Compound  Symmetry  Theory  Result
Ca₃Cu₂Ni₂Sb₄  P3̄m1, no. 164  r2SCAN  perceptual lightness L* 66; CIE 1976 a* coordinate -5; CIE b* -8; chroma (C*ab) 9
PbMoP2O8  C2/c  r2SCAN+U  E_hull 0.0 meV per atom; theoretical density 5.03 g/cm3; spin-orbit-corrected formation energy per atom -2.254 eV atom⁻¹
PdS₄Sb₂  P2₁/c, no. 14  r2SCAN+rVV10  pressure coefficient of the band gap dE_g/dP -105 meV/GPa; calculated derivative of the band gap with respect to ln V 2.97 eV; calculated rate of change of the minimum vertical gap with the natural logarithm of volume 3.84 eV; bulk modulus 28.4 GPa
GaNOZn  P1, no. 1  r2SCAN  Fermi-level DOS projected onto Zn 3d orbitals (per eV per Zn atom) 0.011; Fermi-level DOS projected onto Ga 4s orbitals (per eV per Ga atom) 0.003; Fermi-level DOS projected onto Ga 4p orbitals (per eV per Ga atom) 0.002; Fermi-level DOS projected onto O 2p orbitals (per eV per O atom) 0.004; Fermi-level DOS projected onto N 2p orbitals (per eV per N atom) 0.059